Computed values

formula & space group & case & theory & remark & result \\
\hline
SnSSe & - & sheet & HSEsol & doubtful & electron affinity χ 5.3 eV \\
MnZn$_3$ & R$\bar{3}$m & - & PET-OMat-S (machine-learned potential) & not the ground state & formation energy 0.1 eV/atom \\
Mg4TiSiO8 & F-43m & - & MACE-MPA-0 (machine-learned potential) & without LO-TO splitting & highest Γ-point phonon frequency 783 1/cm \\
Ir$_2$Ni$_2$SiGe & P3m1 & - & PET-OMat-S (machine-learned potential) & without LO-TO splitting & highest Γ-point phonon frequency 282 1/cm \\
HfZrSiGeO8 & I-4m2 & - & HSE06@PBE & - & theoretical minimum direct energy gap 6.649 eV \\
silicon disulfide & P2$_1$/c & under biaxial strain of +1% in the (100) plane & revPBE+D3(BJ) & - & theoretical minimum direct energy gap 2.755 eV \\
MnCoNi2 & Pmm2 & - & AM05 & doubtful: it includes the strain energy of another functional's geometry & formation energy 0.0 eV/atom \\
Ni$_2$PCl & P$\bar{4}$m2 & under biaxial strain of +3% in the (001) plane & WC & without LO-TO splitting & highest Γ-point phonon frequency 497 1/cm \\
Co$_4$PtNi$_2$Al & R$\bar{3}$m & - & optB88-vdW & doubtful: it includes the strain energy of another functional's geometry & formation energy 0.0 eV/atom \\
Ca$_6$MnN$_5$ & P6$_3$/mcm & ↑↓↑↓ spin stacking of (0001) planes & HSE06 hybrid DFT & - & theoretical E$_{gap}$ 2.4 eV \\
InAu$_3$O$_2$ & Pmma & +1.5% [001] uniaxial strain & r2SCAN meta-GGA & - & d$_{max}$ from In to its first coordination shell 2.386 angstrom; ⟨ε$_⊥$⟩ -0.598 % \\
Zr$_2$NbN$_3$ & Cmmm & - & PET-OMat-S (machine-learned potential) & - & atomic volume 12 A^3/atom \\